| crystal | case | method | remark | transition-state energy relative to that on the clean surface, both referenced to the gas phase [eV] |
|---|---|---|---|---|
| surface reaction CH3CH2OH_ads → CH2CH2OH_ads + H_ads on Mo(110) with 8.9 × 10¹⁴ cm⁻² of preadsorbed Cl | 1.12 nm² cell | optB88-vdW//rev-vdW-DF2 | the same calculation in rev-vdW-DF2 missed its lab check on clean surfaces' barriers; the layer rearranges into a higher form than its reference, and a lower one may exist; it binds differently on the clean surface | 1.80 |
| reaction Ru(Me-amd)2(CO)2* + O* → Ru(Me-amd)(CO)2* + CH3NC(CH3)(O)NCH3* on Ru(10-15) precovered with 5.9 O per nm² | 1.69 nm² cell, Me-amd: N,N'-dimethylacetamidinate | optB88-vdW//rev-vdW-DF2 | the same calculation in rev-vdW-DF2 missed its lab check on clean surfaces' barriers; the layer rearranges into a higher form than its reference, and a lower one may exist; the search may have missed a lower arrangement of the layer; the path's real top is probably higher; only an estimate, as no saddle converged; it binds differently on the clean surface; the clean surface's cell may differ in width; the clean surface's value is doubtful | 1.29 |